DFT results

KMoF4 (Fdd2) by r²SCAN -> formation energy -2.72 eV per atom
rhombohedral YRh$_{2}$Si (R$\bar{3}$m) by PBE -> density 7.98 g/cm³, energy above competing phases 13 meV/atom, cohesive energy 6.07 eV/atom, states at Fermi level 0.49 per eV per atom
MnF2 (I4/mcm) by PBE -> density 4.26 g/cm³, energy above competing phases 68 meV/atom, cohesive energy 4.34 eV/atom; vs measured: MnF2 (P42/mnm): cohesive energy 294 kcal/mol (total bonding energy per mole of formula units); MnF2 (tetragonal, P42/mnm): density 3980 kg/m³ (298 K)
monoclinic Ca$_{2}$Ir$_{2}$Si (C2/c) by PBE -> magnetic moment 0.00 μB per atom
triclinic Ho$_{2}$CuGe$_{4}$O$_{12}$ (P$\bar{1}$) by r²SCAN -> formation energy -2.30 eV per atom
orthorhombic antimony trichloride (Pnma) by DD-RSH-CAM with spin-orbit coupling -> computed band gap 5.62 eV
rhombohedral Tl$_{3}$TcO$_{5}$ (R$\bar{3}$) by r²SCAN -> magnetic moment 0.00 μB per atom
rhombohedral Mg$_{3}$V$_{2}$O$_{5}$ (R3m) by r2SCAN+U -> formation energy -2.67 eV per atom
monoclinic CuMg$_{2}$O$_{3}$ (C2/c) by r²SCAN (remark: the magnetic order is undecided) -> magnetic moment 0.00 μB per atom
Na5AuSb2 (P63/mmc) by r²SCAN -> volume 29.1 Å³ per atom
orthorhombic Fe$_{2}$ZnGaAl$_{4}$ (Pnnm) by r²SCAN -> density 4.78 g/cm³, energy above competing phases 54 meV/atom, cohesive energy 3.64 eV/atom, states at Fermi level 0.10 per eV per atom
triclinic NaB$_{2}$F$_{7}$ (P1) by r²SCAN -> electronic permittivity by r2SCAN 1.62
orthorhombic Nb$_{3}$C$_{7}$ (Pmmm) by PBE -> formation energy -0.08 eV per atom
monoclinic RbBaTaO$_{4}$ (P2$_{1}$/m) by HSE06 -> volume 26.3 Å³ per atom
monoclinic NaMgBO$_{3}$ (C2/c) by PBE -> magnetic moment 0.00 μB per atom
NaCl-type manganese mononitride by r²SCAN -> formation energy -0.59 eV per atom
monoclinic Co$_{2}$H$_{3}$ (C2/m) by r²SCAN -> computed least direct gap 0.18 eV
GdNi12B6 (R-3m) by r²SCAN -> magnetic moment 0.00 μB per atom
tetragonal Cs$_{2}$CuF$_{4}$ (I4/mmm) by r²SCAN -> volume 18.9 Å³ per atom
monoclinic BiCd$_{4}$O(BO$_{3}$)$_{3}$ (Cm) by PBE -> formation energy -1.67 eV per atom
KBaW2O3N3 (Cmc21) by r²SCAN -> volume 14.2 Å³ per atom
monoclinic Rb$_{4}$V$_{2}$O$_{7}$ (C2/m) by HSE06 -> computed least direct gap 5.27 eV
triclinic vanadium triiodide (P$\bar{1}$) by r2SCAN+U+rVV10 -> computed band gap 0.74 eV; vs measured: VI3 (phase not stated): band gap 0.7 eV (bulk)
RbLiMn2P2 (P4/nmm) by r2SCAN+rVV10 -> largest atomic moment 3.85 μB, magnetisation 0.00 T, lead of parallel spins over the best other order -493 meV per magnetic atom
orthorhombic Co$_{2}$TeO$_{6}$ (P2$_{1}$2$_{1}$2) by r2SCAN+U -> magnetic moment 0.00 μB per atom
tetragonal ThAl$_{3}$ (I4/mmm) by r²SCAN -> formation energy -0.15 eV per atom; vs measured: ThAl3 (P63/mmc): formation enthalpy -0.289 eV/atom (298 K)
AlRhO2 (R-3m) by r²SCAN -> largest atomic moment 0.29 μB, magnetisation 0.11 T, size of the spin polarisation at Fermi level 62 %, lead of parallel spins over the best other order 0.0 meV per magnetic atom
NH4Cu2F5 (Cc) by a study of an altermagnet's splitting in HSE06 (with r2SCAN's k-mesh correction) (remark: from a coarse k-mesh) -> mean altermagnetic splitting in HSE06 0.046 eV
orthorhombic MnOF (Cmmm) by r2SCAN+rVV10 -> largest atomic moment 3.23 μB, magnetisation 0.00 T, lead of parallel spins over the best other order -57 meV per magnetic atom
monoclinic LiCo$_{2}$O$_{4}$ (P2/c) by r2SCAN+U -> volume 9.4 Å³ per atom
orthorhombic LaMn$_{4}$Sn$_{2}$ (Cmmm) by r²SCAN -> computed band gap 0.00 eV
MnCoAlB2 (Cmcm) by r²SCAN -> volume 9.2 Å³ per atom